Calculated properties

crystal & space group & system & functional & surface energy σ [J m-2] \\
\hline
Cu₁₇AlP₉ (411) & I4̄m2 & - & r²SCAN & 0.84 \\
CuSO₄ (copper(II) sulfate) & Pnma & (011) face & r²SCAN+U+rVV10 & 0.56 \\
La₃Ni₂RuAl₃ (101̄0) & P6̄2m & no spin & r²SCAN & 1.05 \\
LaRu₂Ge₂ (001) & I4/mmm & - & PBEsol & 1.25 \\